Relaxed structures from a DFT study of Ag at the Σ5 (310)[001] symmetric tilt grain boundary in fcc Ir

They can include metastable forms and reference structures, such as a clean host or a free molecule. Learned potentials proposed many of the starting structures, and made any amorphous part.

A slab (Ir176), relaxed in r2SCAN with the first 24 atoms held:
176
Lattice="7.69 6.0794 0 -7.69 6.0794 0 0 0 39.18" pbc="T T F"
Ir -0.961 1.838 17.777
Ir -4.806 7.916 17.777
Ir -0.96 7.917 17.777
Ir 2.884 7.917 17.777
Ir -2.883 3.642 18.5
Ir 0.962 3.641 18.5
Ir -2.883 9.721 18.5
Ir 0.962 9.721 18.5
Ir -4.806 5.579 18.999
Ir -0.961 5.579 18.999
Ir 2.884 5.579 18.999
Ir 6.73 5.579 18.999
Ir -0.961 2.539 20.18
Ir 2.884 2.539 20.18
Ir -0.96 8.618 20.18
Ir 2.884 8.618 20.18
Ir -6.728 6.681 20.678
Ir -2.883 6.681 20.678
Ir 0.962 6.681 20.678
Ir 4.807 6.681 20.678
Ir -4.806 4.878 21.401
Ir -0.961 4.878 21.401
Ir 2.884 4.877 21.401
Ir -0.96 10.957 21.401
Ir -0.965 7.92 5.944
Ir -2.882 3.658 6.482
Ir 0.952 3.657 6.482
Ir -2.842 9.711 6.47
Ir 0.914 9.708 6.471
Ir -4.831 5.428 7.021
Ir 2.905 5.428 7.021
Ir -0.964 5.485 6.95
Ir 6.725 5.463 7.031
Ir -2.934 7.284 7.497
Ir 1.007 7.285 7.496
Ir 0.951 1.22 7.552
Ir 4.811 7.3 7.552
Ir -0.964 3.035 8.098
Ir 2.886 3.028 8.078
Ir 2.876 9.107 8.079
Ir -0.963 9.154 8.201
Ir -2.885 4.893 8.74
Ir 0.961 4.893 8.74
Ir 4.801 4.909 8.772
Ir 0.965 10.989 8.77
Ir -4.821 6.728 9.345
Ir 2.895 6.727 9.344
Ir -0.961 6.715 9.372
Ir 6.729 6.721 9.351
Ir -2.88 2.442 9.958
Ir 0.956 2.442 9.959
Ir -2.89 8.517 9.964
Ir 0.966 8.517 9.965
Ir -4.804 4.259 10.561
Ir -0.962 4.262 10.551
Ir 2.881 4.26 10.562
Ir -0.963 10.35 10.574
Ir -6.742 6.092 11.185
Ir -2.886 6.093 11.154
Ir 0.96 6.092 11.155
Ir 4.816 6.093 11.185
Ir -0.962 1.834 11.796
Ir -4.811 7.908 11.789
Ir -0.963 7.907 11.792
Ir 2.885 7.908 11.79
Ir -2.884 3.654 12.39
Ir 0.96 3.654 12.391
Ir -2.886 9.734 12.397
Ir 0.962 9.734 12.396
Ir -4.802 5.467 12.978
Ir -0.962 5.463 12.98
Ir 2.879 5.466 12.978
Ir 6.729 5.472 13.01
Ir 0.958 1.228 13.614
Ir -2.885 7.306 13.613
Ir 0.962 7.306 13.614
Ir 4.808 7.307 13.614
Ir -0.961 3.046 14.235
Ir 2.881 3.044 14.23
Ir -0.962 9.122 14.228
Ir 2.884 9.123 14.229
Ir -2.884 4.872 14.825
Ir 0.96 4.871 14.824
Ir 4.807 4.871 14.827
Ir 0.959 10.95 14.826
Ir -4.807 6.685 15.395
Ir -0.962 6.686 15.396
Ir 2.885 6.685 15.396
Ir 6.729 6.69 15.409
Ir -2.885 8.5 16.049
Ir 0.962 8.501 16.049
Ir -2.885 2.423 16.052
Ir 0.962 2.423 16.052
Ir -4.804 4.273 16.672
Ir -0.961 4.273 16.672
Ir 2.883 4.273 16.673
Ir -0.96 10.352 16.677
Ir -6.727 6.066 17.275
Ir -2.884 6.066 17.274
Ir 0.961 6.066 17.273
Ir 4.805 6.067 17.275
Ir -2.883 3.025 21.903
Ir 0.961 3.026 21.904
Ir -2.883 9.107 21.903
Ir 0.961 9.107 21.903
Ir -0.96 1.23 22.513
Ir -4.806 7.314 22.506
Ir -0.96 7.313 22.505
Ir 2.884 7.313 22.506
Ir -6.727 5.461 23.128
Ir -2.883 5.464 23.125
Ir 0.96 5.463 23.125
Ir 4.803 5.46 23.129
Ir -0.962 3.644 23.779
Ir 2.884 3.645 23.78
Ir -0.962 9.728 23.781
Ir 2.883 9.725 23.781
Ir 0.961 1.831 24.35
Ir 4.804 7.911 24.35
Ir -2.883 7.913 24.352
Ir 0.959 7.913 24.352
Ir -4.803 6.083 24.944
Ir -0.962 6.084 24.948
Ir 2.879 6.083 24.945
Ir 6.728 6.081 24.964
Ir -2.883 4.269 25.559
Ir 0.959 4.27 25.559
Ir 4.804 4.27 25.564
Ir 0.962 10.349 25.563
Ir -0.962 2.425 26.186
Ir 2.888 2.427 26.19
Ir -0.962 8.502 26.202
Ir 2.879 8.507 26.191
Ir -6.717 6.7 26.797
Ir -2.881 6.696 26.786
Ir 0.956 6.696 26.786
Ir 4.792 6.699 26.796
Ir -4.806 4.87 27.379
Ir -0.963 4.874 27.381
Ir 2.88 4.869 27.379
Ir -0.961 10.947 27.377
Ir -2.887 3.058 28.005
Ir 0.962 3.057 28.004
Ir -2.878 9.129 28.017
Ir 0.952 9.128 28.018
Ir -0.963 1.224 28.608
Ir -4.803 7.304 28.602
Ir -0.963 7.308 28.649
Ir 2.879 7.305 28.602
Ir -6.728 5.474 29.204
Ir -2.878 5.486 29.22
Ir 0.954 5.486 29.22
Ir 4.802 5.474 29.207
Ir -0.962 3.691 29.815
Ir 2.877 3.688 29.804
Ir 2.888 9.769 29.804
Ir -0.963 9.744 29.866
Ir 0.944 1.848 30.394
Ir 4.821 7.929 30.392
Ir -2.849 7.946 30.469
Ir 0.923 7.947 30.469
Ir 6.724 6.025 31.102
Ir -4.817 6.067 31.071
Ir -0.962 6.086 31.096
Ir 2.887 6.069 31.069
Ir -2.879 4.23 31.616
Ir 0.952 4.229 31.614
Ir 4.746 4.279 31.578
Ir 1.016 10.359 31.578
Ir -0.965 2.394 32.135
Ir 2.884 2.399 32.124
Ir 2.878 8.48 32.123
Ir -2.93 6.64 32.647
Ir 1.004 6.64 32.65
Ir -6.721 6.728 32.684
Ir 4.791 6.729 32.683
